Computed values

rubidium lithium bismuth selenide Rb4LiBiSe (R3m) / DFT-HSE06 / net magnetic moment: 0.00 μB per atom
AuGaTe (R3m) / DFT-r2SCAN / net magnetic moment: 0.00 μB per atom
lutetium magnesium selenide Lu2MgSe4 (Fd-3m) / r²SCAN+rVV10 / net magnetic moment: 0.00 μB per atom
ErNbO4 (erbium niobate) (I41/amd) / DFT-r2SCAN (remark: 4f moments left out) / net magnetic moment: 0.00 μB per atom
ScAs (scandium arsenide) (P63/mmc) / DFT-r2SCAN / net magnetic moment: 0.00 μB per atom
cesium palladium lead hydride Cs4PdPb2H8 (P-3m1) / DFT-r2SCAN / net magnetic moment: 0.00 μB per atom
SnPO3F (Pnma) / r²SCAN+rVV10 / net magnetic moment: 0.00 μB per atom
PtB8O6 (P-3) / DFT-r2SCAN / net magnetic moment: 0.00 μB per atom
Ba2WO5 (Pnma) / DFT-r2SCAN / net magnetic moment: 0.00 μB per atom
PbLaO2Cl (I4mm) / r²SCAN+rVV10 / net magnetic moment: 0.00 μB per atom
AcOBr (actinium oxybromide) (P4/nmm) / DFT-r2SCAN / net magnetic moment: 0.00 μB per atom
zinc gallium phosphide ZnGa2P4 (C2) / DFT-r2SCAN / net magnetic moment: 0.00 μB per atom
SrNCl (C2/m) / r²SCAN+rVV10 / net magnetic moment: 0.07 μB per atom
CuBe2BS4 (I-42m) / DFT-r2SCAN / net magnetic moment: 0.00 μB per atom
TlNdSe2 (R-3m) / r²SCAN+rVV10 (remark: 4f moments left out) / net magnetic moment: 0.00 μB per atom
strontium titanium chloride SrTiCl6 (P1) / r²SCAN+rVV10 / net magnetic moment: 0.00 μB per atom